Relaxed structures from a DFT study of F on N's site at the threading edge (a-type) dislocation in GaN (P63mc)

They can include metastable forms and reference structures, such as a clean host or a free molecule. Learned potentials proposed many of the starting structures, and made any amorphous part.

The defect in the dipole's cell (FGa340N339), relaxed in r2SCAN:
680
Lattice="27.1075 0 -0.0001 1.6682 27.6389 -0.0003 0 0 10.3674" pbc="T T T"
Ga 19.444 0.146 0.003
Ga 22.795 0.163 0
Ga 16.064 0.305 0.004
Ga 26.22 0.36 0.001
Ga 12.662 0.527 0.002
Ga 2.525 0.551 0.001
Ga 5.918 0.704 0.001
Ga 9.276 0.698 0.001
Ga 17.821 2.926 0
Ga 21.128 2.874 -0.001
Ga 14.469 3.083 -0.001
Ga 4.143 3.296 -0.001
Ga 11.061 3.3 -0.001
Ga 7.605 3.468 0.001
Ga 6.069 20.149 -0.001
Ga 12.317 20.103 0
Ga 9.2 20.166 -0.001
Ga 17.289 22.625 0.003
Ga 14.059 22.797 0
Ga 7.619 22.91 -0.001
Ga 10.839 22.893 0
Ga 22.776 24.971 0.01
Ga 19.328 25.128 0.011
Ga 26.297 25.264 0.001
Ga 15.908 25.402 0.002
Ga 2.595 25.459 0
Ga 5.944 25.596 0
Ga 9.252 25.638 0
Ga 12.559 25.571 0
Ga 20.625 22.176 0.062
N 18.034 8.437 1.948
N 21.158 8.377 1.948
N 24.291 8.408 1.947
N 27.401 8.533 1.945
N 14.945 8.581 1.946
N 3.329 8.752 1.937
N 11.929 8.797 1.935
N 6.154 9.158 1.888
N 9.113 9.186 1.885
N 19.642 11.191 1.94
N 22.702 11.166 1.939
N 16.612 11.334 1.94
N 25.751 11.266 1.939
N 1.646 11.477 1.937
N 13.621 11.543 1.938
N 4.58 11.785 1.922
N 10.688 11.821 1.921
N 7.631 11.924 1.916
N 21.18 13.937 1.929
N 24.201 13.988 1.929
N 18.179 14.077 1.932
N 27.186 14.208 1.936
N 15.202 14.304 1.939
N 3.049 14.472 1.933
N 12.224 14.522 1.933
N 6.093 14.629 1.93
N 9.177 14.644 1.93
N 22.674 16.686 1.909
N 19.73 16.791 1.92
N 25.633 16.922 1.931
N 16.775 17.063 1.939
N 1.504 17.186 1.936
N 4.549 17.349 1.937
N 13.774 17.256 1.938
N 7.636 17.413 1.938
N 10.725 17.38 1.939
N 23.991 19.594 1.917
N 18.455 19.792 1.935
N 26.981 19.894 1.931
N 15.4 19.986 1.938
N 2.946 20.059 1.941
N 12.32 20.11 1.944
N 6.065 20.151 1.944
N 9.199 20.168 1.945
N 25 22.495 1.944
N 28.258 22.699 1.95
N 19.449 0.131 1.973
N 22.797 0.139 1.971
N 16.057 0.292 1.969
N 26.219 0.323 1.964
N 2.523 0.516 1.964
N 12.66 0.498 1.967
N 5.917 0.682 1.969
N 9.273 0.679 1.97
N 17.822 2.91 1.965
N 21.13 2.86 1.963
N 24.448 2.908 1.963
N 0.723 3.062 1.963
N 14.465 3.062 1.965
N 4.142 3.261 1.967
N 11.059 3.27 1.969
N 7.603 3.458 1.982
N 19.519 5.618 1.958
N 22.767 5.61 1.957
N 16.259 5.706 1.959
N 26.041 5.684 1.958
N 2.263 5.846 1.962
N 12.948 5.874 1.963
N 5.684 6.12 1.973
N 9.536 6.151 1.973
F 21.246 19.353 1.978
N 20.598 22.347 1.976
N 17.309 22.604 1.964
N 4.387 22.834 1.951
N 14.064 22.786 1.956
N 7.617 22.9 1.953
N 10.84 22.884 1.954
N 22.796 24.96 1.987
N 19.301 25.157 1.975
N 26.299 25.224 1.966
N 2.594 25.426 1.96
N 15.9 25.375 1.965
N 5.941 25.573 1.96
N 9.25 25.62 1.962
N 12.556 25.551 1.963
Ga 19.467 1.987 2.593
Ga 22.79 1.996 2.592
Ga 16.111 2.132 2.593
Ga 26.171 2.158 2.593
Ga 12.721 2.337 2.596
Ga 2.471 2.35 2.596
Ga 5.902 2.536 2.599
Ga 9.303 2.535 2.599
Ga 21.14 4.704 2.592
Ga 17.869 4.754 2.592
Ga 24.417 4.751 2.591
Ga 0.635 4.894 2.592
Ga 14.563 4.898 2.592
Ga 4.03 5.092 2.598
Ga 11.181 5.105 2.597
Ga 7.6 5.319 2.635
Ga 22.734 7.449 2.592
Ga 16.439 7.544 2.593
Ga 19.577 7.458 2.593
Ga 25.888 7.521 2.592
Ga 1.901 7.666 2.593
Ga 13.344 7.696 2.593
Ga 4.927 7.879 2.593
Ga 10.338 7.907 2.592
Ga 21.165 10.209 2.592
Ga 24.256 10.24 2.592
Ga 18.084 10.273 2.592
Ga 15.047 10.422 2.591
Ga 27.319 10.368 2.591
Ga 3.219 10.589 2.588
Ga 12.055 10.635 2.586
Ga 6.138 10.948 2.586
Ga 9.137 10.971 2.585
Ga 19.641 13.012 2.589
Ga 22.704 12.983 2.59
Ga 25.755 13.09 2.588
Ga 16.623 13.169 2.587
Ga 1.645 13.314 2.587
Ga 13.642 13.386 2.587
Ga 4.612 13.595 2.588
Ga 10.671 13.63 2.588
Ga 7.639 13.72 2.588
Ga 21.172 15.73 2.589
Ga 24.226 15.787 2.579
Ga 18.163 15.894 2.576
Ga 27.205 16.039 2.587
Ga 15.21 16.148 2.587
Ga 3.073 16.297 2.588
Ga 12.216 16.348 2.589
Ga 6.109 16.445 2.589
Ga 9.174 16.46 2.589
Ga 22.752 18.4 2.629
Ga 19.647 18.537 2.619
Ga 25.615 18.74 2.581
Ga 16.838 18.917 2.579
Ga 1.467 19.019 2.586
Ga 13.824 19.091 2.588
Ga 4.532 19.177 2.589
Ga 7.637 19.239 2.589
Ga 10.746 19.209 2.589
Ga 18.924 21.622 2.557
Ga 26.728 21.712 2.589
Ga 15.64 21.814 2.584
Ga 2.811 21.886 2.587
Ga 12.427 21.941 2.588
Ga 6.02 21.982 2.588
Ga 9.225 22.001 2.589
Ga 20.96 24.109 2.572
Ga 24.624 24.305 2.594
Ga 17.543 24.429 2.583
Ga 28.058 24.519 2.589
Ga 14.187 24.618 2.589
Ga 4.303 24.665 2.589
Ga 7.606 24.736 2.59
Ga 10.888 24.721 2.59
Ga 22.78 26.85 2.592
Ga 19.382 26.991 2.586
Ga 26.218 27.059 2.592
Ga 15.982 27.208 2.593
Ga 2.528 27.256 2.592
Ga 5.919 27.413 2.592
Ga 12.601 27.393 2.593
Ga 9.262 27.465 2.593
Ga 7.642 8.44 2.714
Ga 23.744 21.301 2.703
N 24.418 4.771 4.55
N 16.448 7.541 4.538
N 19.58 7.459 4.54
N 22.733 7.453 4.54
N 25.882 7.522 4.537
N 1.884 7.659 4.532
N 13.365 7.684 4.532
N 4.896 7.855 4.522
N 10.376 7.879 4.52
N 7.646 8.149 4.508
N 21.165 10.203 4.534
N 24.26 10.232 4.533
N 18.081 10.261 4.534
N 15.042 10.403 4.532
N 27.327 10.353 4.531
N 3.231 10.569 4.527
N 12.048 10.615 4.526
N 6.155 10.905 4.504
N 9.125 10.93 4.501
N 19.634 13.001 4.527
N 22.71 12.976 4.527
N 16.61 13.149 4.528
N 25.77 13.074 4.526
N 1.666 13.291 4.527
N 13.627 13.361 4.529
N 4.631 13.571 4.52
N 10.657 13.606 4.52
N 7.642 13.698 4.515
N 21.174 15.725 4.517
N 24.239 15.78 4.511
N 18.157 15.884 4.514
N 27.223 16.014 4.525
N 15.198 16.121 4.53
N 3.09 16.277 4.527
N 12.204 16.327 4.529
N 6.116 16.429 4.526
N 9.17 16.445 4.527
N 22.677 18.442 4.505
N 19.758 18.589 4.511
N 25.612 18.714 4.509
N 16.848 18.881 4.523
N 1.471 19.001 4.53
N 13.821 19.072 4.534
N 4.535 19.166 4.533
N 7.638 19.231 4.535
N 10.743 19.197 4.535
N 23.542 21.332 4.542
N 18.872 21.584 4.535
N 26.688 21.705 4.544
N 15.638 21.8 4.546
N 2.8 21.887 4.543
N 12.428 21.94 4.545
N 6.017 21.985 4.543
N 9.224 22.002 4.544
N 19.467 2.016 4.559
N 22.796 2.024 4.557
N 16.109 2.166 4.557
N 26.173 2.192 4.554
N 2.472 2.384 4.558
N 12.719 2.369 4.56
N 5.903 2.56 4.568
N 9.3 2.558 4.568
N 21.142 4.721 4.55
N 17.872 4.772 4.551
N 0.631 4.919 4.55
N 14.568 4.92 4.551
N 4.026 5.121 4.559
N 11.185 5.131 4.56
N 7.602 5.33 4.593
N 20.98 24.225 4.556
N 24.622 24.324 4.562
N 17.542 24.46 4.558
N 28.051 24.538 4.553
N 14.187 24.635 4.554
N 4.3 24.683 4.551
N 10.887 24.734 4.552
N 7.605 24.751 4.551
N 22.787 26.887 4.569
N 19.38 27.046 4.559
N 26.221 27.094 4.557
N 15.978 27.243 4.558
N 2.529 27.288 4.555
N 5.92 27.439 4.557
N 12.598 27.417 4.559
N 9.262 27.485 4.558
Ga 19.445 0.162 5.188
Ga 22.798 0.171 5.185
Ga 16.053 0.328 5.19
Ga 26.219 0.359 5.185
Ga 2.524 0.549 5.185
Ga 12.66 0.528 5.186
Ga 5.918 0.703 5.185
Ga 9.276 0.698 5.185
Ga 17.82 2.932 5.183
Ga 21.13 2.879 5.183
Ga 24.45 2.933 5.182
Ga 0.722 3.094 5.182
Ga 14.465 3.09 5.183
Ga 4.143 3.295 5.183
Ga 11.06 3.301 5.183
Ga 7.605 3.467 5.184
Ga 19.52 5.625 5.181
Ga 22.767 5.619 5.18
Ga 16.263 5.713 5.178
Ga 26.037 5.695 5.178
Ga 2.258 5.859 5.174
Ga 12.955 5.883 5.173
Ga 5.688 6.144 5.17
Ga 9.534 6.178 5.169
Ga 18.035 8.427 5.182
Ga 21.158 8.371 5.183
Ga 24.29 8.4 5.182
Ga 27.399 8.519 5.182
Ga 14.95 8.564 5.182
Ga 3.325 8.731 5.181
Ga 11.939 8.773 5.179
Ga 6.19 9.102 5.159
Ga 9.086 9.13 5.157
Ga 19.636 11.176 5.184
Ga 22.705 11.151 5.184
Ga 25.762 11.246 5.183
Ga 16.601 11.313 5.182
Ga 1.661 11.453 5.179
Ga 13.611 11.518 5.178
Ga 4.604 11.756 5.175
Ga 10.67 11.792 5.174
Ga 7.635 11.898 5.172
Ga 21.176 13.914 5.186
Ga 24.218 13.966 5.184
Ga 18.161 14.055 5.183
Ga 27.211 14.181 5.179
Ga 15.183 14.277 5.179
Ga 3.073 14.448 5.179
Ga 12.207 14.499 5.18
Ga 6.105 14.612 5.178
Ga 9.172 14.627 5.178
Ga 22.697 16.639 5.196
Ga 19.703 16.745 5.192
Ga 25.661 16.897 5.178
Ga 16.754 17.039 5.181
Ga 1.525 17.164 5.18
Ga 13.761 17.235 5.183
Ga 4.562 17.336 5.181
Ga 7.64 17.403 5.181
Ga 10.719 17.367 5.182
Ga 24.051 19.609 5.164
Ga 18.41 19.792 5.195
Ga 26.989 19.878 5.18
Ga 15.401 19.968 5.187
Ga 2.95 20.052 5.181
Ga 6.068 20.149 5.182
Ga 12.321 20.102 5.184
Ga 9.201 20.166 5.183
Ga 24.936 22.493 5.164
Ga 17.303 22.63 5.191
Ga 28.239 22.707 5.175
Ga 4.383 22.846 5.181
Ga 14.072 22.795 5.185
Ga 7.618 22.91 5.182
Ga 10.844 22.892 5.183
Ga 22.785 25.007 5.201
Ga 19.29 25.221 5.207
Ga 26.29 25.259 5.187
Ga 15.904 25.404 5.188
Ga 2.591 25.455 5.184
Ga 5.942 25.594 5.183
Ga 9.253 25.636 5.184
Ga 12.56 25.569 5.185
Ga 20.396 22.545 5.299
Ga 21.261 19.289 5.372
N 26.219 0.323 7.148
N 2.523 0.516 7.147
N 17.822 2.911 7.149
N 21.13 2.861 7.147
N 24.448 2.908 7.147
N 0.723 3.062 7.146
N 14.463 3.065 7.149
N 19.519 5.619 7.141
N 22.768 5.61 7.141
N 16.259 5.706 7.143
N 26.041 5.684 7.142
N 2.264 5.846 7.145
N 12.947 5.875 7.147
N 18.034 8.438 7.132
N 21.159 8.377 7.132
N 24.291 8.408 7.131
N 27.401 8.531 7.129
N 14.945 8.581 7.13
N 3.33 8.751 7.12
N 11.929 8.796 7.119
N 6.155 9.157 7.072
N 9.113 9.186 7.068
N 19.642 11.193 7.124
N 22.703 11.166 7.123
N 16.61 11.333 7.124
N 25.753 11.263 7.123
N 1.648 11.473 7.12
N 13.62 11.541 7.121
N 4.581 11.784 7.105
N 10.687 11.82 7.104
N 7.631 11.923 7.099
N 21.181 13.939 7.116
N 24.208 13.985 7.117
N 18.174 14.077 7.119
N 27.193 14.199 7.118
N 15.198 14.3 7.121
N 3.052 14.47 7.117
N 12.222 14.521 7.117
N 6.094 14.628 7.114
N 9.177 14.643 7.114
N 22.697 16.668 7.104
N 19.711 16.777 7.106
N 25.652 16.903 7.112
N 16.764 17.056 7.121
N 1.512 17.182 7.12
N 4.553 17.349 7.121
N 13.769 17.253 7.122
N 7.637 17.413 7.122
N 10.723 17.379 7.122
N 24.089 19.554 7.071
N 18.388 19.793 7.111
N 27.007 19.888 7.121
N 15.385 19.981 7.125
N 2.958 20.059 7.123
N 12.314 20.109 7.127
N 6.069 20.152 7.127
N 9.198 20.169 7.128
N 20.483 22.424 7.121
N 25.022 22.5 7.108
N 17.285 22.612 7.134
N 28.267 22.701 7.127
N 4.39 22.835 7.133
N 14.057 22.788 7.136
N 7.617 22.901 7.136
N 10.838 22.885 7.137
N 2.595 25.427 7.143
N 15.896 25.38 7.148
N 5.942 25.574 7.144
N 9.25 25.62 7.145
N 12.555 25.552 7.146
N 19.448 0.133 7.157
N 22.797 0.139 7.155
N 16.053 0.3 7.154
N 12.658 0.5 7.151
N 5.917 0.682 7.153
N 9.273 0.679 7.154
N 4.142 3.261 7.151
N 11.059 3.271 7.152
N 7.603 3.459 7.165
N 5.684 6.119 7.157
N 9.535 6.151 7.156
N 21.265 19.493 7.174
N 22.796 24.959 7.174
N 19.292 25.18 7.168
N 26.3 25.224 7.15
Ga 19.468 1.989 7.778
Ga 22.791 1.996 7.777
Ga 16.109 2.135 7.78
Ga 26.171 2.158 7.777
Ga 12.72 2.338 7.78
Ga 2.472 2.35 7.779
Ga 5.902 2.537 7.782
Ga 9.303 2.535 7.783
Ga 21.14 4.705 7.776
Ga 17.869 4.755 7.776
Ga 24.417 4.751 7.775
Ga 0.635 4.894 7.776
Ga 14.562 4.9 7.776
Ga 4.03 5.092 7.781
Ga 11.18 5.106 7.781
Ga 7.6 5.319 7.819
Ga 22.734 7.45 7.776
Ga 16.439 7.545 7.777
Ga 19.577 7.459 7.777
Ga 25.888 7.521 7.776
Ga 1.901 7.665 7.777
Ga 13.343 7.696 7.777
Ga 4.928 7.878 7.777
Ga 10.338 7.906 7.775
Ga 21.165 10.21 7.776
Ga 24.256 10.24 7.776
Ga 18.084 10.273 7.776
Ga 15.046 10.422 7.775
Ga 27.32 10.367 7.775
Ga 3.221 10.587 7.771
Ga 12.054 10.634 7.77
Ga 6.139 10.947 7.77
Ga 9.137 10.97 7.769
Ga 19.641 13.016 7.774
Ga 22.705 12.987 7.774
Ga 25.759 13.088 7.774
Ga 16.621 13.168 7.773
Ga 1.65 13.309 7.771
Ga 13.64 13.383 7.771
Ga 4.614 13.594 7.772
Ga 10.67 13.629 7.772
Ga 7.64 13.719 7.771
Ga 21.173 15.745 7.775
Ga 24.233 15.791 7.78
Ga 18.162 15.902 7.778
Ga 27.217 16.027 7.77
Ga 15.205 16.143 7.771
Ga 3.079 16.295 7.772
Ga 12.213 16.346 7.773
Ga 6.111 16.444 7.773
Ga 9.173 16.46 7.773
Ga 22.697 18.457 7.766
Ga 19.724 18.6 7.763
Ga 25.644 18.713 7.78
Ga 16.829 18.904 7.778
Ga 1.484 19.016 7.773
Ga 13.814 19.089 7.774
Ga 4.538 19.176 7.773
Ga 7.639 19.239 7.773
Ga 10.742 19.208 7.774
Ga 18.865 21.598 7.779
Ga 26.748 21.71 7.771
Ga 15.626 21.81 7.771
Ga 2.817 21.886 7.769
Ga 12.423 21.941 7.771
Ga 6.022 21.983 7.771
Ga 9.224 22.001 7.772
Ga 20.96 24.124 7.815
Ga 24.629 24.295 7.783
Ga 17.537 24.43 7.775
Ga 28.06 24.519 7.772
Ga 14.185 24.619 7.774
Ga 4.304 24.666 7.772
Ga 7.606 24.737 7.773
Ga 10.887 24.721 7.774
Ga 22.78 26.851 7.78
Ga 19.379 27.002 7.789
Ga 26.219 27.059 7.776
Ga 15.98 27.211 7.778
Ga 2.529 27.257 7.776
Ga 5.919 27.414 7.776
Ga 12.6 27.393 7.777
Ga 9.262 27.465 7.776
Ga 7.642 8.439 7.898
Ga 23.846 21.237 7.869
N 19.466 2.006 9.744
N 22.794 2.019 9.742
N 16.113 2.153 9.743
N 26.173 2.193 9.738
N 2.473 2.385 9.741
N 12.72 2.368 9.744
N 21.141 4.718 9.734
N 17.872 4.768 9.735
N 24.417 4.77 9.733
N 0.631 4.92 9.734
N 14.57 4.916 9.736
N 4.026 5.121 9.743
N 11.186 5.13 9.744
N 16.449 7.54 9.722
N 19.58 7.459 9.724
N 22.733 7.452 9.724
N 25.881 7.522 9.721
N 1.883 7.661 9.716
N 13.366 7.682 9.716
N 4.896 7.855 9.706
N 10.376 7.879 9.703
N 7.646 8.149 9.691
N 21.165 10.204 9.718
N 24.258 10.234 9.717
N 18.082 10.262 9.718
N 15.043 10.404 9.716
N 27.324 10.356 9.716
N 3.23 10.569 9.711
N 12.048 10.614 9.71
N 6.155 10.905 9.687
N 9.125 10.929 9.685
N 19.637 13.005 9.711
N 22.707 12.98 9.711
N 25.762 13.083 9.712
N 16.615 13.153 9.714
N 1.665 13.29 9.712
N 13.627 13.36 9.713
N 4.63 13.57 9.704
N 10.657 13.605 9.704
N 7.641 13.698 9.699
N 21.172 15.738 9.702
N 24.213 15.807 9.711
N 18.173 15.897 9.714
N 27.222 16.01 9.71
N 15.197 16.117 9.715
N 3.09 16.275 9.711
N 12.204 16.326 9.713
N 6.116 16.429 9.71
N 9.17 16.444 9.711
N 22.64 18.514 9.685
N 19.77 18.612 9.686
N 25.622 18.706 9.713
N 16.83 18.871 9.721
N 1.479 18.999 9.716
N 13.812 19.07 9.72
N 4.538 19.165 9.718
N 7.638 19.23 9.719
N 10.74 19.196 9.719
N 23.708 21.321 9.686
N 18.757 21.587 9.727
N 26.74 21.713 9.727
N 15.603 21.806 9.731
N 2.818 21.887 9.726
N 12.416 21.94 9.729
N 6.021 21.985 9.727
N 9.222 22.002 9.728
N 24.641 24.324 9.749
N 17.534 24.459 9.743
N 28.06 24.542 9.737
N 14.183 24.638 9.738
N 4.304 24.685 9.735
N 10.885 24.735 9.736
N 7.606 24.752 9.735
N 26.224 27.097 9.74
N 15.978 27.243 9.743
N 2.531 27.291 9.738
N 5.921 27.44 9.741
N 12.597 27.419 9.743
N 9.262 27.487 9.742
N 5.903 2.561 9.751
N 9.301 2.558 9.752
N 7.602 5.33 9.777
N 21.003 24.108 9.778
N 22.786 26.869 9.755
N 19.391 27.002 9.755
Ga 21.266 19.87 9.867
Ga 6.19 9.102 10.343
Ga 9.086 9.13 10.34
Ga 22.66 16.732 10.345
Ga 19.731 16.825 10.343
Ga 24.999 22.5 10.349
Ga 24.448 2.932 10.365
Ga 0.722 3.094 10.366
Ga 19.52 5.623 10.364
Ga 22.766 5.618 10.364
Ga 16.264 5.712 10.362
Ga 26.037 5.696 10.362
Ga 2.257 5.86 10.358
Ga 12.957 5.881 10.357
Ga 5.688 6.144 10.354
Ga 9.534 6.178 10.353
Ga 18.036 8.428 10.366
Ga 21.158 8.371 10.366
Ga 24.289 8.402 10.365
Ga 27.397 8.521 10.365
Ga 14.951 8.564 10.365
Ga 3.324 8.731 10.364
Ga 11.94 8.772 10.363
Ga 19.637 11.18 10.366
Ga 22.704 11.156 10.366
Ga 16.604 11.316 10.365
Ga 25.758 11.252 10.365
Ga 1.66 11.453 10.364
Ga 13.612 11.517 10.362
Ga 4.604 11.755 10.358
Ga 10.67 11.791 10.358
Ga 7.635 11.898 10.356
Ga 21.177 13.933 10.363
Ga 24.206 13.986 10.362
Ga 18.169 14.068 10.36
Ga 27.209 14.18 10.364
Ga 15.185 14.276 10.363
Ga 3.072 14.447 10.363
Ga 12.208 14.499 10.363
Ga 6.104 14.611 10.362
Ga 9.172 14.627 10.362
Ga 25.657 16.894 10.362
Ga 16.758 17.037 10.361
Ga 1.523 17.163 10.363
Ga 13.763 17.235 10.365
Ga 4.562 17.335 10.365
Ga 7.64 17.402 10.365
Ga 10.719 17.366 10.366
Ga 24.041 19.595 10.351
Ga 18.421 19.78 10.352
Ga 26.995 19.882 10.354
Ga 15.396 19.974 10.362
Ga 2.955 20.053 10.365
Ga 28.266 22.713 10.362
Ga 4.391 22.847 10.365
